Calculated properties

| Formula | Symmetry | Functional | DOS at the Fermi level [per eV per atom] |
|---|---|---|---|
| Nb8TaTi2 | C2/m | r2SCAN | 1.43 |
| Ga12PdSm2 | P4/nbm | r2SCAN | 0.23 |
| TiMn2S4 | Imma | r2SCAN | 0.19 |
| NiSbO4 | I41md | r²SCAN+U | 0.031 |
| D03 Mg3Y | Fm-3m | r2SCAN | 0.45 |
| Sr3Ni2In3 | Cmcm | r2SCAN | 0.52 |
| Ag3PtF8 | C222 | r2SCAN | 0.47 |
| Ba2Ag2Sn | C2/c | r2SCAN | 0.10 |
| ZnRh3Sr2 | R-3m | r2SCAN | 0.53 |
| Ir2Co3 | P2/c | r2SCAN | 0.86 |
| Sn2Ga3Mg8 | Cmmm | r2SCAN | 0.26 |
| La3TiP5 | P63/mcm | r2SCAN | 0.24 |
| Sc4RuRh2 | R-3m | r2SCAN | 0.56 |
| AlPd6Mg3 | P21/m | r2SCAN | 0.30 |
| TaTe4 | P4/mcc | r²SCAN+rVV10 | 0.28 |
| Ga4Ni2LaCa | Amm2 | r2SCAN | 0.52 |